According to GAM, Zr4SiGe [Imma] has a calculated band gap of 0.00 eV.
According to HSE06, Be2SnGeP4 [I-4] ((001) biaxial strain, ε = -1.5%) has a calculated smallest direct gap of 1.849 eV, an energy relative to the unstrained cell of 4.418 meV/atom and a mean in-plane stress, positive in tension of -2.598 GPa.
According to HISS, Pb3SnSe2S2 [C2/m] has a volume of 27.2 Å³ per atom.
At the rVV10 level, Sr2H4SeS3 [Cm] (-3% uniaxial deformation along [001], cell otherwise fixed) shows an energy relative to the unstrained cell of 2.310 meV/atom and a uniaxial stress, positive in tension of -1.109 GPa.
According to r²SCAN+D3(BJ), γ-GaSe [R3m] (+1.6% uniaxial strain along [11-20], other dimensions held) has a lowest optical phonon at the zone centre (negative if imaginary) of 59.05 cm⁻¹.
At the HSE06 level, Mg2Cd2SeS3 [P1] (remark: doubtful: it includes the strain energy of another functional's geometry) shows an energy of mixing from MgCdS2 and MgCdSe2 in the P1 structure of 3.388 meV/atom.
At the r²SCAN+D3(BJ) level, Al3GaP2As2 [Amm2] (uniaxial strain ∥ [100]: +0.8%) shows an energy relative to the unstrained cell of 0.552 meV/atom and a uniaxial stress, positive in tension of 1.030 GPa.
According to HSE06, InMnGaF6 [P312] ((0001) biaxial strain, ε = -3%) has a volume of 16.7 Å³ per atom.
At the mBEEF level, Ga2NAs [R3m] shows a volume of 16.9 Å³ per atom.
According to PET-OMat-S (machine-learned potential), Si4GeSn3 [Cm] (remark: without LO-TO splitting) has a top optical phonon of 400 cm⁻¹.
At the PBEsol level, Ga7PSb6 [I-4m2] shows an energy of formation of -0.13 eV per atom.
According to MS1, Sr2RuAlO6 [Fm-3m] ((001) biaxial strain, ε = +0.5%) (remark: not the ground state) has a largest spin moment on one atom of 1.941 μB, an energy relative to the unstrained cell of 0.461 meV/atom and a mean in-plane stress, positive in tension of 1.559 GPa.